MgLa2 in P4/mmm, (110) surface, 5.3 Å film | SG4 (remark: doubtful: it includes the strain energy of another functional's geometry) | specific surface energy: 0.85 J m⁻²
SnSiGe4C2 in Pm | GFN1-xTB (tight binding) | V/N: 16.5 Å³ per atom
AlCaMgPt2, slab cut parallel to the (100) plane, about 10 Å thick, with Ga for the outermost Al | r²SCAN (remark: doubtful) | electronic density of states near the Fermi level (within about 0.2 eV): 0.379 states/eV per atom
Sc10Ga3As3 in P-62m | PET-OMAD-S (machine-learned potential) | incompressibility: 80 GPa